First-principles data

crystal, system, method, remark, ⁷¹Ga QCC (C_Q) [MHz]
amorphous InGaZnO4 cooled from the melt at 3 K/ps, "Ga atom (bonded to 5 O; 3.07 Å from the defect) at interstitial H (charge +1; as a hydroxyl; nearest metals Zn at 2.4 Å, In at 2.7 Å, Zn at 2.9 Å, Ga at 3.0 Å and Zn at 3.0 Å)", LAK on r2SCAN geometries, such values missed their lab check; a learned potential made the glass; includes a lasting rearrangement of the glass, -6.0